Calculated properties

formula; system; theory; remark; G(top) − G(bottom) at 25 °C for the two points that set the ωB97M-V barrier [kJ mol⁻¹]
aqueous reaction of the HF₂⁻ ion with ZrF₃–OSi(OH)₃ (a molecular model of zirconium silicate) to cleave the Zr–O linkage; 3 additional explicit water molecules, 1 M etchant, pathway in which the metal first binds the incoming group; B3LYP-D4/C-PCM; "this method missed its lab check; the metal has fewer neighbors than in many solids, so may react far more easily than its film; the metal may hold too few waters; ωB97M-V's barriers on metals are below measured ones; forms with a further bridge, which can be much lower, were left out"; 49.2
cleavage of the Ge–Si bond by aqueous F⁻ in the GeH₂(SiH₃)-SiH₃ cluster model of SiGe; 1 extra explicit H2O, etchant concentration 1 mol/L, direct, adduct-free; B3LYP-D4/C-PCM; "this method missed its lab check; with so few waters the barrier may be far off; ωB97M-V's barriers for Ge and SiGe are far above those from measured etch rates"; 144.1
aqueous oxidation of the Si-Si bond of Si(OH)-Si at a corner of a ten-atom cage cut from silicon and capped with H, as on a (111) face (a cluster model of silicon) by peracetic acid with HF; nonconcerted oxidation, 3 additional explicit H₂O, 1 M preformed etchant complex; B3LYP-D4/C-PCM; this method missed its lab check; 81.1
splitting of Si(OH)₃–CH₃ (a cluster mimicking low-k organosilica) at the Si–C bond by F⁻ in water; 1 extra explicit H2O, etchant concentration 1 mol/L, stepwise via adduct; B3LYP-D4/C-PCM; "this method missed its lab check; B3LYP-D4 and ωB97M-V disagree, so the saddle may be misplaced; with so few waters the barrier may be far off"; 171.2